Formula, Space group, System, Method, Remark, Result
water-induced Ti–N bond breaking at an oxidized titanium nitride surface under aqueous conditions (cluster model: Ti(OH)3-NHTi(OH)3), -, "3 further explicit waters, in pure water, hydrolysis", ωB97M-V/SMD//B3LYP-D4, "this method missed its lab check; the metal has fewer neighbors than in many solids, so may react far more easily than its film; the metal may hold too few waters; ωB97M-V's barriers on metals are below measured ones; forms with a further bridge, which can be much lower, were left out", gas-phase electronic energy component of the Gibbs free energy of activation at 25 °C 36.7 kJ mol⁻¹; continuum solvation contribution to the Gibbs energy of activation at 25 °C -2.5 kJ mol⁻¹; thermal correction to ΔH‡ at 25 °C (ZPE not included) 4.7 kJ mol⁻¹; entropic contribution (−TΔS‡) to the Gibbs free energy of activation at 25 °C -9.8 kJ mol⁻¹
β-Ga2O3, C2/m, "C on O's site next to Zr on Ga's site, in its lowest form at each charge", HSE06, the pair may not be bound; not checked against measurements, "V_rel (q = +1, EF = VBM) 11.6 Å3; relaxation volume for q = +1, EF at the CBM 19.0 Å3; slope of defect formation energy vs. (001) biaxial tensile strain, charge state +1, Fermi level at VBM -368 meV/%; formation energy change per unit tensile strain under [100] uniaxial stress, q = +1, EF at the valence band maximum -131 meV/%"
"Mg-Sn co-doped h-BN-like AlN (16.7% Mg, 16.7% Sn of cation sites), constrained to be planar", -, "stress-free, one quasi-random Al32Mg8Sn8N48 cell", PBEsol, not checked against measurements, lattice constant a 3.407 Å; c 4.332 Å
clean anatase TiO2(101), -, "Al atom (bonded to 3 C, and to O of the surface) of intact adsorbed AlMe3, coverage 0.86 per nm²", r²SCAN ΔSCF on r²SCAN+rVV10 geometries, not checked against measurements, "XPS chemical shift of Al 2p3/2 with respect to Al bound to 3 C in gaseous trimethylaluminium -1.56 eV; initial-state term of the Al 2p3/2 BE shift, ref. Al bonded to 3 C in gaseous AlMe3 -0.03 eV; ΔEFS, final-state Al 2p3/2 shift relative to Al with 3 C neighbours in free trimethylaluminium -1.53 eV"
a-InZnO (In:Zn = 5:1), -, "O atom (bonded to 1 In and 3 Zn; 3.70 Å from the defect) at interstitial H (charge -1; as a hydroxyl; nearest metals Zn at 2.5 Å, In at 2.6 Å, In at 2.6 Å, In at 2.7 Å and In at 3.1 Å)", LAK on r²SCAN geometries, "such values missed their lab check; a learned potential made the glass; it may ionize in a larger cell; metals trap two of the electrons, and in HSE06 such forms are almost never as stable as charge +1; includes a lasting rearrangement of the glass", NQCC C_Q for ¹⁷O -1.29 MHz
a-InZnO (In:Zn = 1:1), -, "11 non-hydroxyl O atoms (those within 4 Å of the defect) at interstitial H (charge -1; as a hydroxyl; nearest metals In at 2.6 Å, In at 2.7 Å, In at 3.2 Å, In at 3.2 Å and In at 3.4 Å)", r²SCAN, "not checked against measurements; a learned potential made the glass; it may ionize in a larger cell; metals trap two of the electrons, and in HSE06 such forms are almost never as stable as charge +1; without the cell's charged background, about 0.2 eV higher per unit of positive charge", mean initial-state ΔEB(O 1s) relative to the same atoms with no defect -0.19 eV
"rearranged form of fluorinated hexagonal La2O3(0001), with F, after adsorbing 5.0 HF per nm²", -, "removal of one surface atom as H2O(g), 1.20 nm² cell", RPBE//r²SCAN+rVV10, "not checked against measurements; a rebuilt layer, which a real surface needn't reach; an upper bound", "energy required for removal at the least strongly held site found, any ligands being taken from the surface 0.85 eV"
dissociation of adsorbed HCHO into adsorbed HCO and H on Ru(0001) with 1.9 preadsorbed Cp ligands per nm², -, 1.59 nm² cell, RPBE//rev-vdW-DF2, a reactant or product has no intact minimum; the clean surface's cell may differ in width, "transition-state energy relative to that on the clean surface, both referenced to the gas phase 0.07 eV"
SiH2OCH(CH3)2* → SiHOCH(CH3)2* + H* on the Si/Ti-terminated C54-TiSi2(131) surface (lattice parameters a < b < c), -, -, r²SCAN+rVV10//rev-vdW-DF2, not checked against measurements, energy of reaction with all species adsorbed separately 0.11 eV
a shorted capacitor of polar (Pca21) Hf0.5Zr0.5O2 (001) between Ta-ended TaN(111) electrodes, -, "8 cation planes thick, ordered alloy, rock-salt TaN strained to fit the film, abrupt single-domain model, polarization counted from cubic fluorite, with 1/2 O removed for each outermost cation at its top interface, polarized toward the top interface", r²SCAN+rVV10, not checked against measurements; an electrode reconstructed, ratio of the out-of-plane polarization in the middle of the film to that of the bulk 91 %
"•N≡Ga3 dangling bond with an added F, near the interface of Al2O3 on GaN(0001)", -, "1.2 Å into the GaN from interface 2, the N face, (000-1), of GaN against Al2O3", HSE06, one site in one model; the passivant doesn't stay bonded at the defect; the defect moves or rebonds away from this site; its depth differs with its charge, "spin-only total magnetic moment of the supercell, charge state -2 0.00 μ_B; d(F–Al), shortest bond of the F atom, q = -2 1.855 Å; IAO charge of the F atom, charge state -2 -0.52 e"
vacuum-separated ZrO2 (010) slab containing 6 cation layers and constructed from the monoclinic structure (space group P21/c), -, with 1 × (3 O replaced by 2 N) on each face per 27 Å² cell, r²SCAN+rVV10, not checked against measurements, "effective coordination number in cation layer 2 from the surface, averaged over both faces 6.9"
gallium vacancy near the interface of SiO2 with the (1-100) surface of GaN, -, "6.2 Å into the GaN from interface 2, at a site bonded to 4 N", HSE06, one site in one model; this method missed its lab check, "(-1/-2) charge transition level above the a-SiO2 VBM 3.22 eV; thermodynamic transition level (-1/-2), energy below the conduction band minimum of amorphous SiO2 4.26 eV; thermodynamic charge transition level ε(-2/-3) referenced to the GaN valence band maximum 2.41 eV; trap depth below the GaN conduction band edge, -2/-3 transition 0.80 eV; (-2/-3) charge transition level above the a-SiO2 VBM 3.68 eV; thermodynamic transition level (-2/-3), energy below the conduction band minimum of amorphous SiO2 3.79 eV"
β-CSi, -, "Ru replacing Si (Ru(Si)), net spin 1 μB at charge +1 and 0 μB at charge 0", r²SCAN + one-dimensional multiphonon theory with HSE06 coupling, "other routes probably dominate; such values missed their lab check badly, and real capture can be far faster", σp(T = 300 K) for direct multiphonon capture of a hole at a defect of charge 0 2.8e-22 cm²
a-GaZnO (Ga:Zn = 2:1), -, "Ga atom (with a share of the trapped electrons; neighbours O at 1.86, 1.87 and 1.92 Å; nearest metal Ga at 2.43 Å; 2.77 Å from the defect) at an O vacancy (charge 0; the missing O was bonded to 3 Ga; nearest metals Ga at 1.4 Å, Ga at 2.2 Å, Ga at 2.8 Å, Zn at 3.3 Å and Ga at 3.3 Å)", LAK ΔSCF on r²SCAN geometries, not checked against measurements; a learned potential made the glass, Ga 2p core-level shift (CLS) from the mean Ga binding energy in the pristine film -0.72 eV
AlOs, "Pm-3m, cubic", Re replacing Al (Re(Al)), PBEsol on r²SCAN geometries, not checked against measurements, "defect formation energy of dissolved Re, chemical potentials fixed by bulk Re and bulk Al 0.97 eV"
"TS-2 of aqueous HF2⁻ attack cleaving the Si–Si bond in Si(OH)3-Si(SiH3)3, a silicon cluster model", -, "3 further explicit waters, etchant at 1 mol/L, associative path; at this point: Si-Si breaks", ωB97M-V/SMD//B3LYP-D4, -, Si(central)–Si(leaving) Wiberg index 0.25; intrinsic atomic orbital (IAO) charge on the Si center 1.90 e; IAO charge on the leaving Si -0.55 e
aqueous [Bi(C6H6O7)(H2O)5]⁺, -, "distorted dodecahedral, singlet, ligand bound by 1 alcohol OH and 2 carboxyl O, protonated at carboxyl O and coordinated alcohol O; ligand, in any protonation state: citrate", ωB97M-V/SMD//B3LYP-D4 with no outer waters, -, energy of the highest occupied molecular orbital -10.135 eV; lowest unoccupied molecular orbital (LUMO) energy (state may be diffuse) 0.526 eV; continuum solvation free energy ΔG_solv -493.4 kJ mol⁻¹; electric dipole moment with respect to the center of mass 22.62 D
Rh(acac)(cod) adsorbed on Rh(211) precovered with 11.2 H per nm², -, "1.78 nm² cell, acac: acetylacetonate, cod: 1,5-cyclooctadiene", rev-vdW-DF2, -, shortest bond from adsorbate Rh to surface Rh 2.64 Å; shortest C–Rh bond length between adsorbate and surface 2.11 Å; shortest O–Rh bond length between adsorbate and surface 2.07 Å; shortest H–Rh bond length between adsorbate and surface 1.87 Å; longest C-C bond length in the adsorbate 1.54 Å; length of the Rh–O bond in the adsorbed state 2.23 Å
vacuum-separated Hf0.5Zr0.5O2 (-111) slab containing 6 cation layers and constructed from the monoclinic structure (space group P21/c), -, "Hf and Zr in alternate planes, 2×1 cell, bare, doped with 2 Y for Hf and 1 O vacancy per 88 Å² cell, dopants in the second cation layer", one-shot HSE06 on r²SCAN+rVV10 orbitals and geometries, the same calculation in r2SCAN+rVV10 missed its lab check; includes a move of the O vacancy to the surface, Y segregation energy relative to the slab centre (negative if favourable) -0.268 eV per Y
orthorhombic N5Ta3, -, interstitial Fe atom (Fe(i)), r²SCAN, a lower state may be missing, number of singly occupied orbitals in the +4 charge state 4; number of singly occupied orbitals in the +3 charge state 5; number of singly occupied orbitals in the +2 charge state 4; number of singly occupied orbitals in the +1 charge state 3; number of singly occupied orbitals in the 0 charge state 2; μ_Fe in the PAW sphere at defect charge state q = +4 3.05 μ_B
amorphous SiO2 bearing 4.1 OH groups per square nanometer, -, "intact adsorbed MoCl5, coverage 0.69 per nm²", r²SCAN on r²SCAN+rVV10 geometries, "one small patch, and a learned potential made the glass; the surface is metastable, as it has a lower form", adsorbate-induced vacuum level shift relative to the adsorbate-free surface 0.15 eV
gas-phase ion-pair formation e⁻ + Zr(NMe2)(OH) → Zr(OH)⁻ + NMe2⁺ (rearranged) + e⁻, -, -, CCSD(T)//ωB97X-D3(BJ), not checked against measurements; a ground state's spin is unsure, thermodynamic threshold (T = 0 K) 9.03 eV
the gas-phase reaction Mo(MeCp)(CO)(NO) + C6H5OH → MoH(OC6H5)(MeCp)(CO)(NO), -, "second reactant: a molecular model of a phenolic hydroxyl; surface modeled: an oxidised carbon mask, or a resist", PW6B95-D3(BJ)//ωB97X-D3(BJ), not checked against measurements, ΔH‡(298 K) relative to separated reactants on the singlet surface -14.6 kJ mol⁻¹